| formula | symmetry | theory | result |
|---|---|---|---|
| N3 Ta2 V1 | P63/mmc | PBEsol | elastic constant C33 815.5 GPa; elastic constant C44 284.4 GPa; Poisson's ratio (Hill average) 0.240; longitudinal speed of sound in a polycrystal 7.070 km/s; transverse speed of sound in a polycrystal 4.135 km/s; elastic Debye temperature 635.2 K |
| Ga1 N1 Ti6 | R-3 | PBEsol | elastic constant C33 258.9 GPa; elastic constant C44 57.62 GPa; Poisson's ratio (Hill average) 0.302; longitudinal speed of sound in a polycrystal 6.529 km/s; transverse speed of sound in a polycrystal 3.475 km/s; elastic Debye temperature 471.0 K |
| Be1 Bi4 Cd1 Si2 | I-4 | PBEsol | elastic constant C33 65.92 GPa; elastic constant C44 28.21 GPa; Poisson's ratio (Hill average) 0.299; longitudinal speed of sound in a polycrystal 3.252 km/s; transverse speed of sound in a polycrystal 1.742 km/s; elastic Debye temperature 186.8 K |
| Al1 Ga1 In2 N4 | I-4 | r2SCAN | elastic constant C33 221.8 GPa; elastic constant C44 125.2 GPa; Poisson's ratio (Hill average) 0.287; Vickers hardness (empirical estimate) 12.69 GPa; longitudinal speed of sound in a polycrystal 6.806 km/s; transverse speed of sound in a polycrystal 3.717 km/s |
| BaLuO6Br | P312 | PBEsol | elastic constant C33 90.31 GPa; elastic constant C44 30.72 GPa; Poisson's ratio (Hill average) 0.325; longitudinal speed of sound in a polycrystal 4.667 km/s; transverse speed of sound in a polycrystal 2.378 km/s; elastic Debye temperature 318.5 K |
| P1 Rh3 Y1 | I4mm | HSE06 | elastic constant C33 230.7 GPa; elastic constant C44 38.96 GPa; Poisson's ratio (Hill average) 0.383; longitudinal speed of sound in a polycrystal 5.203 km/s; transverse speed of sound in a polycrystal 2.265 km/s; elastic Debye temperature 301.1 K |
| Lu3 S2 Te1 | P-3m1 | PBEsol | elastic constant C33 135.7 GPa; elastic constant C44 71.17 GPa; Drude plasma energy (mean over directions) 4.265 eV; Drude plasma energy (in the basal plane) 4.605 eV; Drude plasma energy (along c) 3.487 eV; resistivity times mean free path, ρλ (mean over directions) 15.76 10⁻¹⁶ Ω m² |
| CaTiPt2Ge | I-4m2 | HISS | elastic constant C33 196.2 GPa; elastic constant C44 34.47 GPa; Poisson's ratio (Hill average) 0.417; longitudinal speed of sound in a polycrystal 4.050 km/s; transverse speed of sound in a polycrystal 1.531 km/s; elastic Debye temperature 194.6 K |
| Ca1 Nb1 O3 | R3c | PBEsol | elastic constant C33 159.4 GPa; elastic constant C44 82.71 GPa; Poisson's ratio (Hill average) 0.330; longitudinal speed of sound in a polycrystal 7.167 km/s; transverse speed of sound in a polycrystal 3.615 km/s; elastic Debye temperature 523.1 K |
| HfIr2B2 | I4/mmm | PBEsol | elastic constant C33 476.6 GPa; elastic constant C44 159.2 GPa; Poisson's ratio (Hill average) 0.270; longitudinal speed of sound in a polycrystal 5.596 km/s; transverse speed of sound in a polycrystal 3.140 km/s; elastic Debye temperature 452.5 K |
| Hf2CB | I41/amd | PBEsol | elastic constant C33 480.4 GPa; elastic constant C44 114.8 GPa; Poisson's ratio (Hill average) 0.225; longitudinal speed of sound in a polycrystal 5.717 km/s; transverse speed of sound in a polycrystal 3.406 km/s; elastic Debye temperature 478.7 K |
| Mg3Pd2AuGa3 | P-62m | PBEsol | elastic constant C33 100.2 GPa; elastic constant C44 44.44 GPa; Poisson's ratio (Hill average) 0.317; longitudinal speed of sound in a polycrystal 4.369 km/s; transverse speed of sound in a polycrystal 2.261 km/s; elastic Debye temperature 295.5 K |
| Sc3AlO | P63/mmc | HSE06 | elastic constant C33 207.1 GPa; elastic constant C44 60.17 GPa; Poisson's ratio (Hill average) 0.212; longitudinal speed of sound in a polycrystal 7.432 km/s; transverse speed of sound in a polycrystal 4.493 km/s; elastic Debye temperature 574.1 K |
| Re1 Ta4 | R-3m | PBEsol | elastic constant C33 352.3 GPa; elastic constant C44 87.20 GPa; Poisson's ratio (Hill average) 0.353; longitudinal speed of sound in a polycrystal 4.394 km/s; transverse speed of sound in a polycrystal 2.094 km/s; elastic Debye temperature 273.5 K |
| Ti2 Zn1 Zr3 | P4/mmm | PBEsol | elastic constant C33 125.8 GPa; elastic constant C44 58.60 GPa; Drude plasma energy (mean over directions) 3.927 eV; Drude plasma energy (in the basal plane) 4.296 eV; Drude plasma energy (along c) 3.059 eV; resistivity times mean free path, ρλ (mean over directions) 9.804 10⁻¹⁶ Ω m² |
| InPbTe | R-3m | rVV10 | elastic constant C33 40.19 GPa; elastic constant C44 7.65 GPa; Poisson's ratio (Hill average) 0.353 |
| CdHg2ZnS4 | P3m1 | PBEsol | elastic constant C33 111.6 GPa; elastic constant C44 16.29 GPa; Poisson's ratio (Hill average) 0.365; longitudinal speed of sound in a polycrystal 3.754 km/s; transverse speed of sound in a polycrystal 1.730 km/s; elastic Debye temperature 202.2 K |
| CaCuRuGe2 | I-4m2 | PBEsol | elastic constant C33 151.3 GPa; elastic constant C44 56.70 GPa; Drude plasma energy (mean over directions) 3.915 eV; Drude plasma energy (in the basal plane) 4.117 eV; Drude plasma energy (along c) 3.475 eV; resistivity times mean free path, ρλ (mean over directions) 13.87 10⁻¹⁶ Ω m² |
| TiCrSi3C5 | P3m1 | HSE06 | elastic constant C33 398.9 GPa; elastic constant C44 60.81 GPa; largest spin moment on one atom 2.110 μB; Poisson's ratio (Hill average) 0.287; longitudinal speed of sound in a polycrystal 9.650 km/s; transverse speed of sound in a polycrystal 5.275 km/s |
| Ag3 La1 Pt2 | P6/mmm | PBEsol | elastic constant C33 234.7 GPa; elastic constant C44 45.56 GPa; Drude plasma energy (mean over directions) 4.275 eV; Drude plasma energy (in the basal plane) 3.191 eV; Drude plasma energy (along c) 5.871 eV; resistivity times mean free path, ρλ (mean over directions) 21.09 10⁻¹⁶ Ω m² |
| Ba1 Ga2 Te4 | P4/nbm | PBEsol | elastic constant C33 57.87 GPa; elastic constant C44 13.11 GPa; Poisson's ratio (Hill average) 0.266; longitudinal speed of sound in a polycrystal 2.768 km/s; transverse speed of sound in a polycrystal 1.564 km/s; elastic Debye temperature 160.4 K |
| Ge1 I6 Na2 Sn1 | R3 | HISS | elastic constant C33 9.57 GPa; elastic constant C44 5.07 GPa; Poisson's ratio (Hill average) 0.269; longitudinal speed of sound in a polycrystal 1.700 km/s; transverse speed of sound in a polycrystal 0.956 km/s; elastic Debye temperature 91.69 K |
| Se2 Te2 Ti1 Zr1 | P3m1 | HSE06+D3(BJ) | elastic constant C33 56.91 GPa; elastic constant C44 24.48 GPa; Poisson's ratio (Hill average) 0.203 |
| As3 Ga5 P2 | I-4m2 | r2SCAN | elastic constant C33 128.8 GPa; elastic constant C44 62.95 GPa; Poisson's ratio (Hill average) 0.233; Vickers hardness (empirical estimate) 7.753 GPa; longitudinal speed of sound in a polycrystal 5.507 km/s; transverse speed of sound in a polycrystal 3.250 km/s |